- BaFe4Sb12 (space group Im-3): GGA-PBE density of states within about 0.4 eV of the Fermi energy 0.526 states/eV per atom, spin polarisation near the Fermi level -55.00 %, max. atomic spin moment ms 0.490 μB
- orthorhombic La-Sn compound La3Sn4 (space group Cmcm, No. 63), -1.5% uniaxial strain parallel to [010]: GGA-PBE density of states within about 0.4 eV of the Fermi energy 0.531 states/eV per atom, E_strain 1.838 meV per atom, uniaxial stress (tension positive) -1.220 GPa